{"compound": "ordered In0.5Ga0.5P0.5Sb0.5", "space_group": "P3m1", "system": "(11-20) face, film 8.4 angstroms in thickness", "method": "r2SCAN+D3(BJ)", "remark": "doubtful: it includes the strain energy of another functional's geometry", "surface energy [J/m2]": 0.36}